Simulation summary

indium gallium zinc oxide InGaZnO4 (space group R3m), V_O (q = 0) (next to 3 Ga), vs. pure elements, 28 atoms/cell by MACE-MPA-0 (machine-learned potential) -> energy of formation 4.59 eV
InSb-I, (1 1 0) face, 11.7 Å thick film by PBE -> mean nearest-neighbor separation 2.860 angstrom, geometric slab thickness excluding atomic radii 9.935 angstrom, minimum interatomic distance 2.841 angstrom